First-principles data

[rev-vdW-DF2] the reaction Al(iPr-amd)Cl2* → AlCl2* + iPr-amd* on Al-terminated θ-CuAl2(001), iPr-amd: N,N'-diisopropylacetamidinate: d(Al–N) at the transition state for the bond being cleaved = 2.85 angstrom, imaginary frequency of the transition state (magnitude, rigid slab) = 94 cm^-1, net Bader charge of the adsorbate at the transition state = -1.66 e, ΔE_ZPE‡ for the forward reaction = 0.02 eV
[rev-vdW-DF2] N,N'-dimethylacetamidinate (Me-amd) dissociation Al(Me-amd)(CH₃)* → Al(CH₃)* + Me-amd* on Al/Ir-terminated IrAl(110), Me-amd: N,N'-dimethylacetamidinate (remark: the saddle has no imaginary mode on a rigid slab): d(Al–N) at the transition state for the bond being cleaved = 3.04 angstrom, net Bader charge of the adsorbate at the transition state = 0.61 e, ΔE_ZPE‡ for the forward reaction = 0.01 eV
[rev-vdW-DF2] Al(N(CH₃)₂)I* → AlI* + N(CH₃)₂* on the Al/Sc-terminated Al₃Sc(111) surface: d(Al–N) at the transition state for the bond being cleaved = 3.20 angstrom, imaginary frequency of the transition state (magnitude, rigid slab) = 22 cm^-1, net Bader charge of the adsorbate at the transition state = -0.69 e, ΔE_ZPE‡ for the forward reaction = -0.05 eV
[rev-vdW-DF2] reaction Al(CH3CH(CH2)CH3)(N(CH3)2)* → Al(CH3CH(CH2)CH3)* + N(CH3)2* on Al-terminated γ-TiAl(110): d(Al–N) at the transition state for the bond being cleaved = 3.36 angstrom, imaginary frequency of the transition state (magnitude, rigid slab) = 80 cm^-1, net Bader charge of the adsorbate at the transition state = -0.89 e, ΔE_ZPE‡ for the forward reaction = -0.03 eV
[rev-vdW-DF2] reaction AlH(Me-amd)* → AlH* + Me-amd* on Al-terminated RuAl(100), Me-amd: N,N'-dimethylacetamidinate: d(Al–N) at the transition state for the bond being cleaved = 3.14 angstrom, imaginary frequency of the transition state (magnitude, rigid slab) = 36 cm^-1, net Bader charge of the adsorbate at the transition state = -1.51 e, ΔE_ZPE‡ for the forward reaction = -0.02 eV
[rev-vdW-DF2] the reaction AlH3(N(CH3)3)* → AlH3* + N(CH3)3* on Mo(110) (remark: the barrier may be too low, as DFT didn't follow the whole path; it probably has a faster way to split): d(Al–N) at the transition state for the bond being cleaved = 3.16 angstrom, imaginary frequency of the transition state (magnitude, rigid slab) = 49 cm^-1, net Bader charge of the adsorbate at the transition state = -0.14 e, ΔE_ZPE‡ for the forward reaction = -0.10 eV